Simulation summary

At the ωB97M-V/SMD//B3LYP-D4 with no outer waters level, [La(C₂O₄)(OH)(H₂O)₅] in water (distorted dodecahedral, singlet, ligand bound by 2 carboxyl O; ligand, in any protonation state: oxalate) shows an IAO net charge q(La) of 1.68 e, a q_IAO(oxalate) of -1.58 e, an average intrinsic atomic orbital (IAO) charge per coordinated water molecule of 0.10 e, an IAO charge on the hydroxide ligand of -0.61 e and a max q_IAO(H) of 0.425 e.